At the r²SCAN level, MgAu$_2$Al (space group Fm$\bar{3}$m) shows a mean atomic volume of 16.6 Å³/atom.
According to r²SCAN, Ti$_5$Ru (space group Cmmm) (+1% [100] uniaxial strain) has a mean atomic volume of 16.3 Å³/atom.
At the LDA level, Si3Ge2Sn (space group Imm2) shows a mean atomic volume of 22.3 Å³/atom.
At the r2SCAN+D3(BJ)-ATM level, Hf$_2$ZnN (space group R$\bar{3}$m) ((0001) in-plane biaxial strain of +1.2%) shows a mean atomic volume of 15.5 Å³/atom.